compound & method & remark & result \\
\hline
TbZn(110)/InGaP2(100) [zincblende (110)] interface & r2SCAN+rVV10 & this method failed a lab check: work of separation & work of separation 2.01 J m⁻² \\
Al(111) in contact with MgF2(100) (rutile structure) & r2SCAN+rVV10 with HSE06 band edges & - & Schottky barrier Φn 2.06 eV \\